Simulation summary

When PrZnSbO(101) surface (P4/nmm, No. 129) (t$_{film}$ = 3.7 Å) is calculated with PBEsol+SOC, the surface energy per unit area is 0.64 J m⁻².
We ran hybrid DFT (HSE06) on Ba$_2$Pt$_6$GeAs(11$\bar{2}$0) surface (R$\bar{3}$m, No. 166) (t$_{film}$ = 10.0 Å) (remark: doubtful: it includes the strain energy of another functional's geometry) and found that its surface energy per unit area is 0.85 J m⁻².
We ran BEEF-vdW on a substitutional C impurity at the O site (C$_\text{O}$) (next to 1 Al and 1 Si) in sillimanite (Al$_2$SiO$_5$) (sublattice concentration 1/20) and found that its M$_{tot}$ per cell is 2 μ_B and its largest on-site spin moment is 0.817 μ_B.
When the (001) surface of MgY2F8 (C2/m) (8.6 Å film) is calculated with hybrid DFT (HSE06), the E$_{vac}$ − E$_{CBM}$ is 1.04 eV.